{"compound": "Ta(110) on Sc2O3(110) (bixbyite structure)", "method": "r2SCAN+rVV10 with HSE06 band edges", "Schottky barrier Φn [eV]": 1.53}
{"compound": "1L-WS₂/Ru(0001)", "method": "r2SCAN+rVV10 with HSE06 band edges", "remark": "this method failed a lab check: a barrier's change between two contacts, against spectra", "Schottky barrier Φn [eV]": 0.711, "Schottky barrier Φp [eV]": 1.36}
{"compound": "Pm-3m Cu3Au(100) on P4/nmm LaSF(001)", "method": "r2SCAN+rVV10 with HSE06 band edges", "remark": "this method failed a lab check: a barrier's change between two metals on one substrate", "Schottky barrier Φn [eV]": -0.0846, "Schottky barrier Φp [eV]": 2.44}
{"compound": "MoSi₂(001) on top of hexagonal MoS₂(0001)", "method": "r2SCAN+rVV10 with HSE06 band edges", "remark": "this method failed a lab check: a barrier's change between two metals on one substrate", "Schottky barrier Φn [eV]": 0.639, "Schottky barrier Φp [eV]": 0.807}
{"compound": "CoPt(100) on top of tetragonal ZrO₂(100)", "method": "r2SCAN+rVV10 with HSE06 band edges", "remark": "this method failed a lab check: a barrier's change between two metals on one substrate", "Schottky barrier Φn [eV]": 1.86, "Schottky barrier Φp [eV]": 3.83}
{"compound": "Au(100) on top of Y₂Si₂O₇(110)", "method": "r2SCAN+rVV10 with HSE06 band edges", "remark": "this method failed a lab check: a barrier's change between two metals on one substrate", "Schottky barrier Φn [eV]": 3.20, "Schottky barrier Φp [eV]": 3.42}
{"compound": "Ag(111) on top of KNO₃(112̄0)", "method": "r2SCAN+rVV10 with HSE06 band edges", "remark": "this method failed a lab check: a barrier's change between two metals on one substrate", "Schottky barrier Φn [eV]": 1.21, "Schottky barrier Φp [eV]": 3.84}
{"compound": "CoSi(110) on top of cubic C(110)", "method": "r2SCAN+rVV10 with HSE06 band edges", "remark": "this method failed a lab check: a barrier's change between two metals on one substrate", "Schottky barrier Φn [eV]": 4.28, "Schottky barrier Φp [eV]": 1.03}
{"compound": "PrHg(100) on top of Ba₂PdF₆(100)", "method": "r2SCAN+rVV10 with HSE06 band edges", "remark": "this method failed a lab check: a barrier's change between two metals on one substrate; 4f levels left out", "Schottky barrier Φn [eV]": 0.442, "Schottky barrier Φp [eV]": 3.58}
{"compound": "AlSb(001) with a Tl overlayer", "method": "r2SCAN with HSE06 band edges", "remark": "this method failed a lab check: a barrier's change between two contacts on one III–V crystal; this method failed a lab check: a barrier's change between two nitrides or other such compounds on Si or Ge", "Schottky barrier Φn [eV]": 1.16, "Schottky barrier Φp [eV]": 0.411}
{"compound": "δ-NbN(100) on top of Rb₂TeCl₆(100)", "method": "r2SCAN+rVV10 with HSE06 band edges", "remark": "this method failed a lab check: a barrier's change between two metals on one substrate", "Schottky barrier Φn [eV]": 0.930, "Schottky barrier Φp [eV]": 2.15}
{"compound": "ZrC(100) on top of InP(110)", "method": "r2SCAN+rVV10 with HSE06 band edges", "remark": "this method failed a lab check: a barrier's change between two metals on one substrate", "Schottky barrier Φn [eV]": -0.132, "Schottky barrier Φp [eV]": 1.51}